Task: estimate the MACE-MPA-0+D3(BJ) (machine-learned potential) result for the neutral Li_i defect in orthorhombic Cs2SiAs2 (space group Ibam, #72) (30-atom cell, from the pure elements).
Answer: E_f 0.40 eV

Task: estimate the MACE-MPA-0+D3(BJ) (machine-learned potential) result for the neutral P_i defect in wurtzite InP (36-atom cell, P-rich).
Answer: E_f 2.02 eV

Q: What does GGA-PBE give for the neutral C_N defect (site 3 of 3) in rhombohedral Zr6CN3 (space group R3, #146) (30-atom cell, from the pure elements)?
A: The E_f is 1.85 eV.

Q: What does GGA-PBE give for the neutral V_Si defect (site 3 of 6) in triclinic ordered Si0.5Ge0.5 (space group P1, #1) (24-atom cell, Si-rich) (remark: doubtful: the cell, or its vacuum, may be too small for this result)?
A: The E_f is 2.58 eV.

Q: What does PET-OMat-S (machine-learned potential) give for the neutral V_B defect in AlB2-type CrB2 (24-atom cell, B-rich)?
A: The E_f is 0.32 eV.

Q: What does PET-MAD-S 1.6 (machine-learned potential) give for a neutral Ga-on-Al antisite (site 1 of 5) in GaAl5PAs5 (space group Pm) (24-atom cell, from the pure elements)?
A: The E_f is 0.37 eV.

Task: estimate the GGA-PBE result for the neutral Nb_Ta defect (5-fold site) in orthorhombic TaNbO5 (space group Pmm2, #25) (28-atom cell, from the pure elements) (remark: doubtful).
Answer: E_f 0.38 eV

Q: What does LDA give for a neutral Sn-on-Si antisite (site 1 of 3) in Sn2Si5Ge7 (space group Imm2) (28-atom cell, from the pure elements) (remark: doubtful: it includes the strain energy of another functional's geometry)?
A: The E_f is -0.02 eV.

Q: What does PET-MAD-S 1.6 (machine-learned potential) give for a neutral As-on-Ca antisite in CaPd2As2 (space group I4/mmm) (25-atom cell, from the pure elements)?
A: The E_f is 3.75 eV.

Q: What does PET-OMat-S (machine-learned potential) give for the neutral V_Nb defect (site 2 of 2) in orthorhombic Nb2WMoSe8 (space group Pmm2, #25) (24-atom cell, from the pure elements) (remark: doubtful: it includes the strain energy of another functional's geometry)?
A: The E_f is 5.05 eV.

Task: estimate the PET-OMAD-S (machine-learned potential) result for the neutral V_N defect in WC-type NbN (36-atom cell, Nb-rich).
Answer: E_f 1.04 eV

Q: What does r²SCAN give for the neutral V_C defect (site 3 of 3) in tetragonal ordered Sn0.2Si0.8C (space group I-4m2, #119) (50-atom cell, from the pure elements)?
A: The E_f is 1.90 eV.

Q: What does GGA-PBE give for a neutral O vacancy (next to 2 Ti and 1 Zr) in ZrTiO4 (space group I-4m2) (under +1.6% of biaxial strain in the (001) plane, 30-atom cell, from the pure elements)?
A: The E_f is 4.87 eV.

Q: What does SevenNet-l3i5+D3(BJ) (machine-learned potential) give for the neutral V_Al defect (site 1 of 3) in rhombohedral Al2O3 (space group R-3, #148) (40-atom cell, Al-rich)?
A: The E_f is 11.95 eV.

Q: What does r²SCAN give for the neutral V_Br defect (site 4 of 4) in monoclinic ordered Hf0.5Zr0.5Br4 (space group P2, #3) (30-atom cell, from the pure elements) (remark: doubtful: it includes the strain energy of another functional's geometry)?
A: The E_f is 3.60 eV.

Task: estimate the PET-OMat-S (machine-learned potential) result for the neutral Ti_S defect in hexagonal TiS (space group P-6m2, #187) (36-atom cell, Ti-rich).
Answer: E_f 2.65 eV

Q: What does r²SCAN give for the neutral Ga_Al defect in rhombohedral ordered Ga0.5Al0.5N (space group R-3m, #166) (32-atom cell, from the pure elements) (remark: doubtful: it includes the strain energy of another functional's geometry)?
A: The E_f is 2.68 eV.

Task: estimate the LDA result for the neutral V_S defect in hexagonal ZrSSe (space group P-6m2, #187) (24-atom cell, from the pure elements) (remark: doubtful: it includes the strain energy of another functional's geometry).
Answer: E_f 1.76 eV

Task: estimate the r2SCAN+D3(BJ) result for the neutral V_P defect (site 3 of 3) in tetragonal In3GaAl2P6 (space group P-4m2, #115) (24-atom cell, from the pure elements) (remark: doubtful: it includes the strain energy of another functional's geometry).
Answer: E_f 3.34 eV

Task: estimate the optB88-vdW result for the neutral Ge_Pd defect in monoclinic Pt3PdGe2Si2 (space group Pm, #6) (32-atom cell, from the pure elements) (remark: doubtful: it includes the strain energy of another functional's geometry).
Answer: E_f 2.95 eV

Q: What does LDA give for the neutral Ge_i defect in beta-Ge3N4 (28-atom cell, Ge-rich) (remark: doubtful)?
A: The E_f is 4.92 eV.

Task: estimate the PET-OMAD-S (machine-learned potential) result for the neutral V_Sn defect in cubic ordered Sn0.5Ge0.5 (space group F-43m, #216) (32-atom cell, Ge-rich).
Answer: E_f 2.30 eV

Q: What does PET-OMat-S (machine-learned potential) give for the neutral V_Sn defect (next to 2 S and 4 Se) in a sheet of TaSn2S3Se3 (27-atom cell, from the pure elements)?
A: The E_f is 2.11 eV.

Task: estimate the GGA-PBEsol result for the neutral V_O defect (site 3 of 4) in monoclinic LuScSi2O7 (space group C2, #5) (33-atom cell, from the pure elements).
Answer: E_f 5.50 eV